Compound	Space group	Theory	Remark	Formation energy [eV per atom]	experiment
Fe2Co3Ni3	Fmmm	DFT-r2SCAN	-	-0.1	-
Al8Se5S3	P3m1	DFT (LDA)	doubtful: it includes the strain energy of another functional's geometry	-0.8	-
HfSiC2	R3m	DFT (LDA)	-	0.0	-
ordered CdS0.4Se0.4Te0.2	R-3m	PW91	doubtful: it includes the strain energy of another functional's geometry	-0.5	-
WPtSe2Te2	P3m1	MACE-MPA-0 (machine-learned potential)	doubtful: it includes the strain energy of another functional's geometry	-0.1	-
Pd3AgSn	R3m	PET-OMat-S (machine-learned potential)	-	0.0	-
La2Au2GePb	P3m1	DFT-PBE	-	-0.8	-
Hf2ZrTiN4	P2/m	DFT-PBEsol	-	-1.9	-
InBNSb	P3m1	SevenNet-0 (machine-learned potential)	doubtful: it relaxed to a cell whose proportions differ from the given one's by over 8%	0.0	-
Li8VO6	R-3	DFT (LDA)	-	-2.3	-
ordered Ta0.5Nb0.5P	P3m1	DFT-PBEsol	-	-0.1	-
W3Sb7	Im-3m	revTPSS	doubtful: it includes the strain energy of another functional's geometry	0.1	-
Tb2Mn2O7	Fd-3m	PBE+U	-	-2.9	-
Sn3Ge2Si	P3m1	DFT (LDA)	-	0.1	-
plumbous sulfate	Pmn2_1	PW91	doubtful: it includes the strain energy of another functional's geometry	-1.5	PbSO4 (Pnma): formation enthalpy = -923.1 kJ/mol (298 K)
CuAu-ordered Ga0.5Al0.5As	-	MACE-MPA-0 (machine-learned potential)	-	-0.4	-
cubic lanthanum aluminium oxide	Pm-3m	DFT-PBE	doubtful: it includes the strain energy of another functional's geometry	-3.2	La2Al2O6 (R-3c): formation enthalpy = -3588 kJ/mol, or -3.7185 eV/atom (298 K)
TaReS2Se2	P-6m2	PET-OMat-S (machine-learned potential)	doubtful: it includes the strain energy of another functional's geometry	-0.6	-
nickel monotelluride	P6_3/mmc	DFT-PBE	doubtful: it includes the strain energy of another functional's geometry	-0.1	NiTe (NiAs type, P63/mmc): formation enthalpy = -8.52 kcal/mol (298 K)
GeGaSb3Te7	P3m1	PET-OMAD-S (machine-learned potential)	doubtful: it includes the strain energy of another functional's geometry	-0.1	-
ordered CoNiSi0.5Ge0.5	P-6m2	PET-OMat-S (machine-learned potential)	-	-0.3	-
K6CSe	R-3m	rSCAN	doubtful: it includes the strain energy of another functional's geometry	0.2	-
ordered Sc0.5Al0.5N	R-3m	BLYP	doubtful: it includes the strain energy of another functional's geometry	-1.5	-
TiCrN2	Fd-3m	DFT (LDA)	doubtful: it includes the strain energy of another functional's geometry	-1.4	-